Simulation summary

1. clausthalite (lead(II) selenide), (110) surface, 13.1 Å film: DFT-LDA (remark: doubtful: it includes the strain energy of another functional's geometry) surface energy 0.47 J/m^2
2. (11-20)-oriented trigonal Mg3STe2 surface in P-3m1, 6.0 Å film: WC (remark: doubtful: it includes the strain energy of another functional's geometry) surface energy 0.80 J/m^2
3. (0001)-oriented rhombohedral scandium(III) oxide surface in R-3c, 4.7 Å film: revPBE (remark: doubtful: it includes the strain energy of another functional's geometry) surface energy 1.34 J/m^2
4. (110)-oriented tetragonal ordered Cd0.5Zn0.5Te surface in I-42d, 11.1 Å film: PET-OMAD-S (machine-learned potential) surface energy 0.29 J/m^2